| Formula | System | Functional | Remark | ¹⁷O C_Q [MHz] |
|---|---|---|---|---|
| amorphous InGaZnO4 cooled from the melt at 3 K/ps | O atom (bonded to 3 In and 1 Ga; 3.29 Å from the defect) at interstitial H (charge +1; as a hydroxyl; nearest metals Zn at 2.4 Å, Zn at 2.5 Å, In at 2.7 Å, Ga at 2.7 Å and Zn at 2.8 Å) | HSE06 on r2SCAN geometries | such values missed their lab check; a learned potential made the glass; includes a lasting rearrangement of the glass | -2.76 |